DFT results

Within harmonic transition-state theory on r2SCAN+rVV10//rev-vdW-DF2, the reaction Co(acac)2* → Co(CH3C(O)CHC(CH2)O)(acac)* + H* on Co/Si-terminated CoSi(100) precovered with 14.1 Si per nm² (1.56 nm² cell, acac: acetylacetonate) (remark: the same calculation in rev-vdW-DF2 missed its lab check on clean surfaces' barriers; the surface itself rearranges; the slab's lower magnetic state isn't used; may be too fast, as any rise to the separated fragments isn't counted; may be bound too weakly, as this method favours another spin) is found to have a log10 of the fraction of gas-phase collisions with the surface that lead to reaction at 300 °C of -0.1.
One CO2 molecule in amorphous As2Se3 (at one cell's lowest site, centred 2.96 Å from the nearest atom of the undisturbed glass, closest contact O to As 3.15 Å) was studied in PBE0-D3(BJ) on r2SCAN+rVV10 geometries (remark: not checked against measurements; a learned potential made the glass), where its dissolution energy (referenced to the free gas, negative if favorable) equals -0.43 eV.
SiHCl3 on Si-terminated tetragonal MoSi2(112) in the presence of preadsorbed molybdenum (19.4 × 10¹⁴ atoms/cm²) (1.24 nm² cell) was studied in RPBE//rev-vdW-DF2 (remark: the same calculation in rev-vdW-DF2 missed its lab check on clean surfaces; an adsorbed state may be short-lived; it may split as it lands; it binds differently on the clean surface), where its shift in adsorption energy vs. the clean surface (positive if weaker) equals -0.43 eV.
Within LAK on r2SCAN geometries, an In atom (bonded to 6 O; 3.90 Å from the defect) at an O vacancy holding one H (charge -1; as H on metal; the missing O was bonded to 1 Ga and 3 Zn; nearest metals Ga at 1.8 Å, Zn at 1.9 Å, Zn at 2.5 Å, Zn at 2.9 Å and Zn at 3.3 Å) in In-Ga-Zn oxide (amorphous, 2:1:3 metal atomic ratio) (remark: such values missed their lab check, which had only other elements; a learned potential made the glass; it may ionize in a larger cell; metals trap two of the electrons, and in HSE06 such forms are almost never as stable as charge +1) is found to have a C_Q(¹¹⁵In) of -347 MHz.
An O atom (bonded to 3 In and 1 Ga; 3.12 Å from the defect) at an O vacancy with one H 2.5 Å away (charge -1; as H on metal; the missing O was bonded to 3 In and 1 Zn; the metals nearest to the vacant site are In at 1.6 Å, In at 1.8 Å, Zn at 2.7 Å, In at 2.7 Å and In at 3.3 Å) in In-Ga-Zn oxide (amorphous, 5:1:3 metal atomic ratio) was studied in LAK on r2SCAN geometries (remark: such values missed their lab check; a learned potential made the glass; metals trap two of the electrons, and in HSE06 such forms are almost never as stable as charge +1), where its electric quadrupole coupling constant C_Q of the O-17 nucleus equals -1.65 MHz.
Within r²SCAN, the 13 O atoms (those within 4 Å of the defect) at an O vacancy (charge +2; the missing O was bonded to 2 In and 1 Ga; nearest metals In at 2.0 Å, In at 2.3 Å, Ga at 2.5 Å, In at 3.1 Å and In at 3.4 Å) in In-Ga-Zn oxide (amorphous, 2:1:1 metal atomic ratio) (remark: not checked against measurements; a learned potential made the glass; includes a lasting rearrangement of the glass; without the cell's charged background, about 0.2 eV higher per unit of positive charge) is found to have an average initial-state O 1s core-level binding energy shift relative to the same atoms in the defect-free structure of 0.12 eV.
A complex of a silicon dopant on an aluminum site and interstitial oxygen (Si_Al–O_i) in alpha-Al2O3 (charge -3, atom: Al with 6 O at 1.92 to 2.26 Å and 1 Si at 2.40 Å, 2.4 Å from the defect) was studied in HSE06 ΔSCF on r2SCAN geometries (remark: such values missed their lab check, which had only other elements), where its Al 2p core-level shift (CLS) referenced to the ideal bulk crystal equals -1.28 eV.
initially bare GaN(10-10), after replacing 2 N by 3 O at 6.1 places per nm² (0.99 nm² cell) was studied in HSE06//r2SCAN+rVV10, where its modification-induced vacuum level shift, measured against the potential deep inside the slab equals 2.22 eV.
an extra Ag atom in hydrogenated amorphous silicon carbonitride (SiCN:H) with 39% H (charge -1, mean over cells' lowest sites) was studied in r²SCAN (remark: this method missed its lab check; the glass is a bond-switching model), where its minimum interatomic distance to Ag equals 1.75 Å.
A palladium dopant on a zirconium site (PdZr) in monoclinic ZrO2 in #14 (net spin 0 μB at charge -2 and 1 μB at charge -3) was studied in HISS (remark: the host also self-traps holes; such values missed their lab check), where its classical (Franck-Condon) emission energy for radiative hole capture at charge -3 equals 3.28 eV.
Within HSE, a complex of carbon at a substitutional site and nitrogen at a substitutional site (CGe–NGe) in Ge (at the measured lattice, charge 0, spin 1/2, about C3v symmetry, nucleus: Ge with 4 Ge at 2.45 Å, 5.78 Å from the atom with the most spin, mean of 3 alike) (remark: the isotropic part lacks core polarization) is found to have an isotropic component of the germanium-73 hyperfine tensor of -3.09 MHz and a b(⁷³Ge) (hyperfine tensor with A∥ = a + 2b) of -0.92 MHz.
Within LAK on r2SCAN geometries, Br-doped wurtzite CdS (P6₃mc) with Br on 1.39% of the S sites (2.8×10²⁰ cm⁻³) (periodic array of neutral dopants, at the undoped r2SCAN+rVV10 lattice, no spin-orbit coupling) (remark: not checked against measurements) is found to have a free-electron density normalized to the dopant density (n/N_dop) of 1.